Computed values

Crystal; Space group; Case; measured; Theory; Remark; Result
ordered MoSe0.25S0.75Te; -; Ta replacing Mo (next to 2 S, 1 Se and 3 Te) in a sheet, 1/16 substitution; -; PBEsol; doubtful; ionisation energy 5.7 eV
GeBi2Te4; -; neutral Te vacancy (next to 3 Bi and 3 Ge) in a sheet, biaxial strain ε∥ = +3%, cell size 28 atoms, pure-element references; -; PBE; -; formation enthalpy 1.6 eV
monoclinic ordered Sn0.125Si0.875; Pm; neutral Si on the Sn site, biaxial ε∥ = -1% in (001) ∥ {10-10}_hex of the parent lattice, cell size 32 atoms, Sn-rich chemical potentials; -; PBE; doubtful: it includes the strain energy of another functional's geometry; formation enthalpy -1.1 eV
Ca2As; I4/mmm; -; -; SevenNet-l3i5+D3(BJ) (machine-learned potential); -; volume per atom 26 A^3/atom
D023 ZrAl3; I4/mmm; (100) surface, 4.0 Å film; ZrAl3 (phase not stated): work function = 3.31 eV (1400 K, approximate); r²SCAN; -; electron work function 4.0 eV
orthorhombic ordered Ge0.5Si0.5O2; Cmmm; In replacing Ge, 1/4 substitution; -; r²SCAN; -; "a 6.111 Å; b lattice parameter 6.269 Å; c-axis length 2.825 Å; mean distance between the dopant and its 6 nearest neighbours 2.057 Å; per-atom volume change ΔV/V0 5.489 %"
orthorhombic ordered Sn0.125Ge0.875; Amm2; neutral Ge vacancy (site 5 of 5), 32-atom supercell, Sn-rich conditions; -; r²SCAN; -; formation enthalpy 2.9 eV
tetragonal ordered BeSi0.5Ge0.5As2; I-4; -; -; PET-OMat-S (machine-learned potential); -; "aggregate shear-wave velocity VS 3.463 km s⁻¹; ΘD (elastic) 420.8 K"